{"compound": "beta-Si3N4", "space_group": "P63/m", "system": "Au at an interstitial site (Au_i), direction-averaged, q = +1, n_def = 1e20 cm⁻³, carrier-phonon scattering not included", "method": "HSE06 (partly with r²SCAN force constants) + T-matrix and Boltzmann transport", "remark": "the same calculation in r2SCAN missed its lab check on dopants that give free carriers; the defect's scattering is probably a little low; this method makes the pure crystal's conductivity far too high", "1/κ_defective − 1/κ_pristine at 300 K [m K/kW]": 3.6}